Simulation summary

monoclinic ordered Cd0.6Hg0.4Se0.4Te0.6 [Cm, No. 8], (010)-oriented surface, 4.5 Å thick layer by DFT-r2SCAN => VBM depth below vacuum 5.60 eV
orthorhombic PbO2 [Pnma, No. 62], point defect Pt_Pb, site fraction 1/8 by r²SCAN+SOC (remark: doubtful: the average over energy may be far from the value at the Fermi level itself, and can even change the other way) => average DOS within approximately ±0.4 eV of the Fermi level 0.154 states/eV per atom